HSE06 predicts that Cu₄Au (I4/m) has a density of states within about 0.2 eV of the Fermi level of 0.226 states/eV per atom.
GLLB-SC predicts that Br_Cl (next to 2 Cd) in CdK₂Cl₄ (C2/m) (1 out of 16) has a computed widest gap near the Fermi level of 6.085 eV and a computed gap between filled and empty levels of 6.085 eV.
r2SCAN predicts that the (101) surface of FeCu2Al4 (I4/mmm) (11.5 Å film) has a mean distance to the nearest neighbour of 2.428 Å, a distance between the film's outermost nuclei of 10.38 Å and a shortest distance between two atoms of 2.398 Å.
LDA predicts that a (100) slab of CuSrSeF (P4/nmm) (film thickness 8.0 Å) (remark: doubtful: it includes the strain energy of another functional's geometry) has a surface energy of 0.7 J/m².